amorphous In-Ga oxide (In:Ga = 1:1), O atom (neighbours Ga at 1.81 Å (which has 4 O), Ga at 1.83 Å (4 O), In at 2.19 Å (6 O); 1.63 Å from the defect) at an O vacancy (charge +2; the missing O was bonded to 1 In and 3 Ga; nearest metals In at 2.0 Å, Ga at 2.3 Å, Ga at 2.5 Å, Ga at 2.6 Å and Ga at 2.9 Å) by HSE06 on r2SCAN geometries (remark: such values missed their lab check; a learned potential made the glass) => quadrupole coupling C_Q of ¹⁷O 4.47 MHz, field-gradient asymmetry η 0.78
cubic CoSi2 (space group Fm-3m), freestanding 1.53-nm-thick (111)-oriented thin film, 15 atomic layers, Si termination top and bottom, bulk-truncated d12(Si–Co) = 0.77 Å by PBEsol on rescaled r2SCAN geometries (remark: this method missed its lab check on elements' work functions) => work function 5.15 eV
gas-phase dissociative electron attachment e⁻ + disilazane → NSi2H6⁻ + H by r2SCAN-D4//ωB97X-D3(BJ) (remark: not checked against measurements) => thermochemical threshold energy at 0 K 1.57 eV
B substituting for one Ni atom at a depth of 3.3 Å in Ni/Si-terminated NiSi(010), shortest axis b, longest axis c by r2SCAN+rVV10 on rescaled rev-vdW-DF2 geometries (remark: the same calculation in rev-vdW-DF2 missed its lab check on pure metals; metastable, as the impurity lies lower away from the site) => substitution energy (B taken from gaseous BH3 minus 3/2 H2, Ni returned to ferromagnetic solid Ni) 1.89 eV, segregation energy (from the like site 5.0 Å deep, negative if this site is favored) -0.10 eV
amorphous Ga2O3, Ga atom (bonded to 4 O at 1.82 to 1.83 Å), no defects, quench #3 by r²SCAN (remark: such values missed their lab check; a learned potential made the glass) => quadrupole coupling C_Q of ⁷¹Ga -7.5 MHz, field-gradient asymmetry η 0.27
HfO2 (space group Pca21), P on O's site, on the 4a site with 3 Hf + 1 O neighbours at a mean 2.21 Å by r2SCAN with HSE06 band edges (remark: a further charge may be stable; this method missed its lab check) => highest stable charge 7 e, lowest stable charge -1 e
amorphous InGaZnO4, 12 O atoms (those within 4 Å of the defect) at interstitial H (charge -1; as H on metal; nearest metals In at 1.8 Å, In at 2.0 Å, Ga at 3.0 Å, Ga at 3.0 Å and In at 3.1 Å) by r²SCAN (remark: not checked against measurements; a learned potential made the glass; usually not the lowest form at this charge; includes a lasting rearrangement of the glass; without the cell's charged background, about 0.2 eV higher per unit of positive charge) => mean initial-state O 1s binding-energy shift (relative to the same atoms without the defect) -0.09 eV
2H-WSe2, P_Se-V_Se, 2H polytype, at the measured lattice, charge 0, C3v symmetry, local vibrational mode: the 2nd highest of 2, 2-fold degenerate by RPBE => harmonic wavenumber 366 cm-1
clean GaN(11-20) surface, reaction N2H4(g) → N2H3* + H* (dissociative adsorption; N2H3 goes to the Ga atom and H to the N atom) at two bonded surface atoms (bare Ga and bare N), lateral cell size 1.14 nm² by RPBE//r2SCAN+rVV10 (remark: r2SCAN+rVV10 missed its lab check on barriers) => activation barrier (from the adsorbed state) 1.34 eV, transition-state energy (relative to the separated reactants) 0.26 eV, reverse barrier 1.33 eV
methylated amorphous SiO2 as a model for SiOCH, with 2.8 Si–CH3 nm⁻² and 1.4 OH nm⁻², bis(ethylcyclopentadienyl)ruthenium adsorbed on a full inhibitor layer of butanoic acid (bound by nPrCOOH + OH* → C4H7O2* + H2O; 0.7 per nm²), slab cell with a surface area of 1.45 nm² by HSE06-D3(BJ)//r2SCAN+rVV10 (remark: not checked against measurements; one patch of a glass that a learned potential made; the slab may have a lower form) => molecular adsorption energy (negative if bound) -0.77 eV
loss of one H atom from adsorbed CH3NH to the surface, forming CH2NH* and H*, on Al-terminated RuAl(100) by harmonic transition-state theory on optB88-vdW//rev-vdW-DF2 (remark: the same calculation in rev-vdW-DF2 missed its lab check on barriers) => log10 of the forward rate constant in s⁻¹ (200 °C) 0.5, log10 of the forward rate constant in s⁻¹ (300 °C) 2.7, log10 of the forward rate constant in s⁻¹ (400 °C) 4.2, log10 of the backward rate constant in s⁻¹ (300 °C, per site at unit coverages) 6.4
reaction of the F⁻ anion with the silicon nitride model compound Si(NH2)2(OH)-NH2 to break the Si–N bond under aqueous conditions, with 3 extra explicit water molecules and 1 M etchant, via an associative route by PBE0-D3(BJ)/SMD//B3LYP-D4 (remark: this method missed its lab check) => Gibbs energy of the product complex relative to the separated reactants (25 °C) -6.4 kJ/mol
adlayer of TiCp on Si-terminated TiSi(210) (axes b < c < a), lateral cell area: 1.95 nm² by r2SCAN+rVV10//rev-vdW-DF2 (remark: not checked against measurements) => mean formation energy per adsorbate (0.5 per nm², against Ti(s), CH4(g) and H2(g)) 4.67 eV, mean formation energy per adsorbate (1.5 per nm², against Ti(s), CH4(g) and H2(g)) 4.67 eV, mean formation energy per adsorbate (2.6 per nm², against Ti(s), CH4(g) and H2(g)) 4.71 eV, mean formation energy per adsorbate (3.6 per nm², against Ti(s), CH4(g) and H2(g)) 4.74 eV
monolayer of SnTe isostructural with SnS, biaxially strained by +1%, initialized in a polar state and then relaxed by HSE06 on r2SCAN+rVV10 geometries (remark: not checked against measurements) => in-plane 2D polarization 243 pC/m, effective charge of a metal atom over its polar displacement 6.0 e
bare TiN(100), reaction [C4H9S]* + Ru(PhEt)(Et-chd) → [C4H9S]Ru(PhEt)* + Et-chd (Ru(PhEt)(Et-chd) = (1-ethyl-1,4-cyclohexadiene)(ethylbenzene)ruthenium) at a full inhibitor layer of butanethiol (bound by BuSH → C4H9S* + ½ H2; 5.6 per nm²), 1.78 nm² cell, gas at 10 Pa by transition-state theory on optB88-vdW//r2SCAN+rVV10 (remark: not checked against measurements; from a constrained structure, not a true saddle; its electronic state is in doubt; the reference layer relaxed to a lower form; with estimated vibrations) => Arrhenius activation energy of the reaction from the adsorbed state (250 °C) 6.58 eV, log10 of the rate constant of the reaction from the adsorbed state in s⁻¹ (250 °C) -49.5, log10 of the reaction probability per collision (250 °C) -62.8
an O vacancy near the interface of monoclinic HfO2(001) on amorphous SiO2, 0.7 Å into the monoclinic HfO2 from interface 1, total charge +1, reaction: H in the O vacancy → the vacancy + H on a nearby anion by HSE06 (remark: one path at one site in one model; the end is hardly a minimum; not checked against measurements) => reverse barrier 0.02 eV, reaction energy (final less initial state) 3.45 eV
a-In-Ga-O (cation ratio In:Ga = 1:2), O atom (bonded to 1 In and 2 Ga; 3.44 Å from the defect) (the higher in coupling of 2 such) at an O vacancy (charge +2; the missing O was bonded to 1 In and 2 Ga; nearest metals Ga at 1.7 Å, Ga at 1.9 Å, In at 2.2 Å, In at 3.2 Å and Ga at 3.5 Å) by HSE06 on r2SCAN geometries (remark: such values missed their lab check; a learned potential made the glass) => quadrupole coupling C_Q of ¹⁷O 6.34 MHz
CH2NCH2(ads) → CH2NCH(ads) + H(ads) on the Cu(111) surface by optB88-vdW//rev-vdW-DF2 (remark: the same calculation in rev-vdW-DF2 missed its lab check) => activation barrier from the adsorbed reactant 1.27 eV
isolated neutral Kr–Sb atom pair, lowest electronic state found, relative to the separated-atom limit by scalar-relativistic MP2 (remark: not checked against measurements) => interaction energy (0.9 Å apart) 354.1 eV, interaction energy (1 Å apart) 228.6 eV, interaction energy (1.1 Å apart) 153.0 eV, interaction energy (1.2 Å apart) 104.9 eV, interaction energy (1.3 Å apart) 72.95 eV, interaction energy (1.4 Å apart) 50.98 eV
Si on Mo's site in free-standing monolayer MoSi2N4 by HSE06 (remark: not checked against measurements) => formation energy when neutral (from diamond-structure Si and bcc Mo) 4.36 eV
gaseous FeBr2(CO)4, name: dibromotetracarbonyliron by ωB97M-V without VV10//ωB97X-D3(BJ) (remark: not checked against measurements) => mean static electronic polarizability 18.9 Å³
nickel vacancy diffusion along the Σ3(111)[1-10] STGB in CsCl-structured NiAl by RPBE (remark: not checked against measurements) => migration barrier (along [1-10]) 1.97 eV, migration barrier (along [11-2]) 1.97 eV, migration barrier in the easiest direction minus the bulk's -0.41 eV, migration barrier in the easiest direction minus the bulk's, plus the segregation energy -0.59 eV
H-terminated Si(110) (one H per surface Si atom), etch step (*Si)(*SiH)2SiH + CF3(g) → (*Si)(*SiH)2Si• + CHF3(g) (CF3• taking H), 1.25 nm² slab model by RPBE//r2SCAN+rVV10 (remark: r2SCAN+rVV10 missed its lab check on barriers; semilocal DFT tends to lower or remove radicals' barriers) => activation barrier (from the adsorbed state) -0.01 eV, transition-state energy (relative to the separated reactants) 0.10 eV, reverse barrier (from the adsorbed products) 1.24 eV, overall barrier (largest rise from any state to a later one, desorption included) 0.10 eV
gas-phase dissociative ionization e⁻ + ZnMe(hfac) → ZnMe⁺ + hfac + 2 e⁻, hfac: hexafluoroacetylacetonato by B2GP-PLYP-D3(BJ)//ωB97X-D3(BJ) (remark: not checked against measurements) => thermochemical threshold energy at 0 K 11.88 eV